{"compound": "Mo4PdAu", "space_group": "P2/m", "method": "DFT-r2SCAN", "heat of formation [eV/atom]": 0.03}
{"compound": "TaNb", "space_group": "Cmmm", "method": "DFT-r2SCAN", "heat of formation [eV/atom]": 0.03}
{"compound": "Y23ScFeSi7", "space_group": "P1", "method": "DFT-r2SCAN", "heat of formation [eV/atom]": -0.42}
{"compound": "LaSc7In8F48", "space_group": "R-3", "method": "r²SCAN0", "theoretical density [g/cm³]": 3.71, "signed distance to the hull of all other phases (positive above) [meV atom⁻¹]": 19}
{"compound": "K2TaSe2", "space_group": "P63/mmc", "method": "r²SCAN+rVV10", "bulk modulus K [GPa]": 36}
{"compound": "chromium diselenide", "space_group": "C2/m", "method": "DFT-r2SCAN", "theoretical density [g/cm³]": 5.30, "signed distance to the hull of all other phases (positive above) [meV atom⁻¹]": 72, "cohesive energy of the solid [eV/atom]": 3.47, "Fermi-level density of states [per eV per atom]": 0.42}
{"compound": "Cu2NiSiS4", "space_group": "Fmm2", "system": "(001) facet", "method": "DFT-r2SCAN", "specific surface energy [J/m²]": 0.56}
{"compound": "CaCuSbS3", "space_group": "Pmn21", "method": "r²SCAN+rVV10", "bulk modulus K [GPa]": 38}
{"compound": "Sr3MgAu5", "space_group": "Pmmn", "method": "DFT-r2SCAN", "theoretical density [g/cm³]": 8.89, "signed distance to the hull of all other phases (positive above) [meV atom⁻¹]": 10, "cohesive energy of the solid [eV/atom]": 3.45, "Fermi-level density of states [per eV per atom]": 0.32}
{"compound": "La2AcWO6Cl3", "space_group": "P21/m", "method": "r²SCAN+rVV10", "average volume per atom [Å3/atom]": 16.4}
{"compound": "MnFe3SiTe2Cl2", "space_group": "P3m1", "method": "DFT-r2SCAN", "bulk modulus K [GPa]": 27}
{"compound": "Zr3Ge5", "space_group": "Cmcm", "method": "DFT-r2SCAN", "bulk modulus K [GPa]": 120}
{"compound": "zinc zirconate", "space_group": "R3c", "method": "DFT-r2SCAN", "net magnetization [μB/atom]": 0.00}
{"compound": "Pb2PoO6", "space_group": "P-31m", "method": "DFT-HSE06", "calculated smallest direct gap [eV]": 2.22, "calculated band gap with SOC [eV]": 1.44}
{"compound": "MgPdIn", "space_group": "F-43m", "system": "(331) facet", "method": "DFT-r2SCAN", "specific surface energy [J/m²]": 0.93}
{"compound": "NaCu3O4", "space_group": "Pmmm", "method": "DFT-r2SCAN", "remark": "the magnetic order is undecided", "net magnetization [μB/atom]": 0.00}
{"compound": "RbScO2", "space_group": "P63/mmc", "method": "DFT-HSE06", "calculated band gap [eV]": 5.09}
{"compound": "Pt3PbSb2", "space_group": "Cmcm", "system": "(130) surface", "method": "DFT-r2SCAN", "specific surface energy [J/m²]": 0.64}
{"compound": "Ba4SbI5", "space_group": "C2/m", "system": "(001) facet", "method": "DFT-r2SCAN", "specific surface energy [J/m²]": 0.12}
{"compound": "Al5As3S3", "space_group": "Pna21", "system": "Ge_As center", "method": "the study of a defect in DD-RSH-CAM (with r²SCAN+rVV10's lattice and size correction)", "DD-RSH-CAM donor ionization energy [eV]": 2.49, "DD-RSH-CAM acceptor transition level of the defect relative to the valence band maximum [eV]": 1.10, "deepest defect level from the nearest band edge (DD-RSH-CAM) [eV]": 1.10}
{"compound": "LuFe2O5", "space_group": "P21/c", "system": "element: O", "method": "r²SCAN+U", "surface oxygen vacancy formation energy [eV]": 0.61}
{"compound": "Sr3GaN3", "space_group": "P63/m", "system": "(0001) facet", "method": "the study of adsorption in HSE06 (starting from r²SCAN+rVV10's structures)", "ΔE_S* (HSE06) [eV]": -0.99}
{"compound": "RbIrO3", "space_group": "P63/mmc", "method": "DFT-r2SCAN", "bulk modulus K [GPa]": 65}
{"compound": "Zr2CuAu3In2", "space_group": "P-4m2", "system": "(112) facet", "method": "DFT-r2SCAN", "work function [eV]": 4.56}